ScPtO4 [No. 2] by r2SCAN => crystal density 6.891 g/cm^3, average distance from each atom to its closest neighbor 1.807 angstrom, mean interatomic distance between scandium and its 8 nearest neighbouring atoms 2.393 angstrom
CoAuSn6 [No. 148], Ni_Co, 1 in every 4 substituted by r2SCAN => energy of substitution -0.77 eV
(110) gallium orthovanadate surface [No. 63], 13.8 Å thin film by vdW-DF-C09 (remark: doubtful: it includes the strain energy of another functional's geometry) => E_surf 2.28 J/m²
Mg5Y6Bi [No. 71], Bi_Mg⁰ (site 1 of 3), calculated in a cell of 24 atoms by r2SCAN => average outward displacement of the defect's nearest neighbors -0.033 angstrom, largest atomic shift in the host crystal 0.203 angstrom
Ir4Al, (100) surface slab, ~9 Å slab cut parallel to {310} of the cubic parent structure, with Co occupying the outermost Ir sites by BEEF-vdW => density of states N(E) averaged over approximately EF ± 0.2 eV 1.077 states/eV per atom, spin polarisation of the electronic states near the Fermi level -17.69 %, highest spin magnetic moment among all atomic sites 1.875 μ_B
BaCaSrFeO6 [No. 82] by MS-PBEl => total magnetic moment per atom 0.40 Bohr magnetons per atom
Y3ScTe8 [No. 5] by optPBE-vdW => density of states N(E) averaged over approximately EF ± 0.4 eV 0.392 states/eV per atom
MgCu4Bi [No. 216], Sn_Bi, 1 in every 4 substituted by r2SCAN => unit-cell parameter a 7.118 angstrom, mean dopant–neighbour distance over the 16 closest atoms 2.942 angstrom, per-atom volume change ΔV/V0 -1.749 %